Formula  System  Method  Remark  O 1s XPS peak position on a binding-energy scale zeroed at the adsorbate-free surface's vacuum level and calibrated with one measured line [eV]  E<sub>B</sub>(O 1s) − E<sub>B</sub>(substrate O 1s) [eV]
α-cristobalite SiO<sub>2</sub>(101) surface with 4.9 single silanol groups per nm²  surface O atom (bonded to H and Si, and to Al of the adsorbate; level with the adsorbate-free surface's top heavy atom) beside the adsorbed product of the step O-AlCl2* + H2O → O-AlCl(OH)* + HCl (earlier: AlCl3 monomer binds at O-H and loses Cl as HCl), coverage 0.61 per nm²  HSE06 ΔSCF on r²SCAN+rVV10 geometries  its lab check passed, but had no case like this; the product may have lower forms  540.33  2.38